Calculated properties

Crystal, Space group, Functional, Result
Cs2LiPO4, "Cmc21, orthorhombic", r2SCAN, "Cs rms displacement from equilibrium along a, ⟨u_a²⟩^(1/2), at 298 K 0.114 angstrom; rms displacement of Cs along the b axis at 298 K 0.140 angstrom; Cs c-axis RMS displacement at 298 K 0.138 angstrom; Li rms displacement from equilibrium along a, ⟨u_a²⟩^(1/2), at 298 K 0.115 angstrom; rms displacement of Li along the b axis at 298 K 0.136 angstrom; Li c-axis RMS displacement at 298 K 0.119 angstrom"
Sr3Cu2Fe2O5S2, "I4/mmm, tetragonal", r2SCAN, O c-axis RMS displacement at 298 K 0.108 angstrom; √⟨u_⊥c²⟩ of O at 298 K 0.090 angstrom; S c-axis RMS displacement at 298 K 0.095 angstrom; √⟨u_⊥c²⟩ of S at 298 K 0.086 angstrom
inverse spinel magnesium indate, "Imma, orthorhombic", r2SCAN, "O rms displacement from equilibrium along a, ⟨u_a²⟩^(1/2), at 298 K 0.078 angstrom; rms displacement of O along the b axis at 298 K 0.076 angstrom; O c-axis RMS displacement at 298 K 0.076 angstrom"
K5Li2EuF10, Pnma, r2SCAN, "Eu rms displacement from equilibrium along a, ⟨u_a²⟩^(1/2), at 298 K 0.090 angstrom; rms displacement of Eu along the b axis at 298 K 0.079 angstrom; Eu c-axis RMS displacement at 298 K 0.083 angstrom; F rms displacement from equilibrium along a, ⟨u_a²⟩^(1/2), at 298 K 0.130 angstrom; rms displacement of F along the b axis at 298 K 0.122 angstrom; F c-axis RMS displacement at 298 K 0.121 angstrom"